Crystal & Case & Theory & Shortest Zr-Cu distance from the solute [Å] & Bader charge of the Zr solute [e] & Voronoi volume of the Zr solute [Å³] \\
\hline
zirconium impurity at the CSL Σ5 (310)[001] symmetric tilt boundary in fcc copper & lowest-energy site, one solute atom per 0.81 nm² & r2SCAN & 2.72 & 1.67 & 15.3 \\